Simulation summary

crystal & functional & remark & log10(kf/s⁻¹) at 200 °C & log10(kf/s⁻¹) at 300 °C & log10(kf/s⁻¹) at 400 °C & log10(k_rev/s⁻¹) at 300 °C, per site at unit coverages \\
\hline
surface reaction CHNH₂_ads → NH₂_ads + CH_ads over Ru(10-11) & harmonic transition-state theory on r²SCAN+rVV10//rev-vdW-DF2 & the same calculation in rev-vdW-DF2 missed its lab check on barriers & 4.7 & 6.2 & 7.3 & -7.0 \\
dissociation of adsorbed MoO₂Cl into adsorbed MoO₂ and Cl on Mo(110) & harmonic transition-state theory on rev-vdW-DF2 & this method missed its lab check on barriers; the saddle is mainly another motion than the bond's breaking & 10.1 & 10.5 & 10.8 & 6.6 \\